## orthorhombic Ti₃Sb₂ (Pnma, orthorhombic)
r2SCAN results
mean atoms-in-molecules (AIM) basin volume for Ti: 13.1 Å^3
mean atoms-in-molecules (AIM) basin volume for Sb: 30.5 Å^3

## SrCo3(CO3)4 (R3)
r2SCAN+U results
mean atoms-in-molecules (AIM) basin volume for Sr: 16.0 Å^3
mean atoms-in-molecules (AIM) basin volume for Co: 9.4 Å^3
mean atoms-in-molecules (AIM) basin volume for C: 3.0 Å^3
mean atoms-in-molecules (AIM) basin volume for O: 13.0 Å^3

## tetragonal CoNiZn₂ (P4/mmm, tetragonal)
r2SCAN results
mean atoms-in-molecules (AIM) basin volume for Co: 12.0 Å^3
mean atoms-in-molecules (AIM) basin volume for Ni: 12.2 Å^3
mean atoms-in-molecules (AIM) basin volume for Zn: 11.3 Å^3

## ZrRhPtGa (I-4m2)
r2SCAN results
mean atoms-in-molecules (AIM) basin volume for Zr: 12.2 Å^3
mean atoms-in-molecules (AIM) basin volume for Rh: 17.8 Å^3
mean atoms-in-molecules (AIM) basin volume for Pt: 20.5 Å^3
mean atoms-in-molecules (AIM) basin volume for Ga: 13.3 Å^3

## monoclinic SrSiS₃ (C2/m, monoclinic)
r2SCAN results
mean atoms-in-molecules (AIM) basin volume for Sr: 19.9 Å^3
mean atoms-in-molecules (AIM) basin volume for Si: 5.7 Å^3
mean atoms-in-molecules (AIM) basin volume for S: 30.9 Å^3

## β-CsBiS₂
r2SCAN+rVV10 results
mean atoms-in-molecules (AIM) basin volume for Cs: 37.8 Å^3
mean atoms-in-molecules (AIM) basin volume for Bi: 26.8 Å^3
mean atoms-in-molecules (AIM) basin volume for S: 34.0 Å^3

## monoclinic TlSb₃S₅ (P2₁/c, monoclinic)
r2SCAN+rVV10 results
mean atoms-in-molecules (AIM) basin volume for Tl: 28.6 Å^3
mean atoms-in-molecules (AIM) basin volume for Sb: 22.6 Å^3
mean atoms-in-molecules (AIM) basin volume for S: 27.1 Å^3

## tetragonal Rb₃AuF₇ (P4/mbm, tetragonal)
r2SCAN results
mean atoms-in-molecules (AIM) basin volume for Rb: 25.8 Å^3
mean atoms-in-molecules (AIM) basin volume for Au: 12.8 Å^3
mean atoms-in-molecules (AIM) basin volume for F: 15.9 Å^3